DFT results

(001)-oriented polar orthorhombic Hf0.5Zr0.5O2 film (space group Pca2_1) between two short-circuited IrAl(110) electrodes, 8 cation planes thick, ordered alloy, CsCl-type IrAl strained to fit the film, abrupt single-domain model, polarization counted from cubic fluorite, polarized from bottom to top, with one O moved from the film's outermost layer into the electrode at the top interface, one per 79 Å², neutral cell
functional: PBEsol with a finer k-mesh on r2SCAN+rVV10 geometries
remark: the same calculation in r2SCAN+rVV10 missed its lab check; an electrode reconstructed; the defect may be spread over several sites
energy to transfer that O atom into the electrode: 3.31 eV

a shorted capacitor of polar (Pca21) HfO2 (001) between O-ended RuO2(100) electrodes, 8 cation planes thick, rutile RuO2 strained to fit the film, abrupt single-domain model, polarization counted from cubic fluorite, polarized from bottom to top, with one O moved from the film's outermost layer into the electrode at the bottom interface, one per 79 Å², neutral cell
functional: PBEsol with a finer k-mesh on r2SCAN+rVV10 geometries
remark: the same calculation in r2SCAN+rVV10 missed its lab check; an electrode reconstructed
energy to transfer that O atom into the electrode: 3.71 eV

shorted HfO2-based FeCAP (Pca21 phase, (001) orientation) with CoSi2(001) electrodes terminated by cobalt, 8 cation planes thick, fluorite-type CoSi2 strained to fit the film, abrupt single-domain model, polarization counted from cubic fluorite, polarized from bottom to top, with one O moved from the film's outermost layer into the electrode at the bottom interface, one per 52 Å², neutral cell
functional: LDA on r2SCAN+rVV10 geometries
remark: the same calculation in r2SCAN+rVV10 missed its lab check; the electrode is strained by up to 5.6%
energy to transfer that O atom into the electrode: 2.54 eV

a shorted capacitor of polar (Pca21) HfO2 (001) between RuAl(110) electrodes, 8 cation planes thick, CsCl-type RuAl strained to fit the film, abrupt single-domain model, polarization counted from cubic fluorite, polarized from bottom to top, with one O moved from the film's outermost layer into the electrode at the top interface, one per 79 Å², neutral cell
functional: RPBE on r2SCAN+rVV10 geometries
remark: the same calculation in r2SCAN+rVV10 missed its lab check
energy to transfer that O atom into the electrode: 2.63 eV

orthorhombic (Pca2_1) HfO2(001) ferroelectric capacitor with Ir(110) electrodes at zero bias, 8 cation planes thick, fcc Ir strained to fit the film, abrupt single-domain model, polarization counted from cubic fluorite, polarized from bottom to top, with one O moved from the film's outermost layer into the electrode at the bottom interface, one per 79 Å², neutral cell
functional: PBEsol on r2SCAN+rVV10 geometries
remark: the same calculation in r2SCAN+rVV10 missed its lab check
energy to transfer that O atom into the electrode: 4.64 eV

orthorhombic (Pca2_1) ZrO2(001) ferroelectric capacitor with Pt(110) electrodes at zero bias, 8 cation planes thick, fcc Pt strained to fit the film, abrupt single-domain model, polarization counted from cubic fluorite, polarized from bottom to top, with one O moved from the film's outermost layer into the electrode at the bottom interface, one per 80 Å², neutral cell
functional: r2SCAN+rVV10
remark: this method missed its lab check; the electrode is strained by up to 5.3%; an electrode reconstructed; the defect may be spread over several sites
energy to transfer that O atom into the electrode: 2.87 eV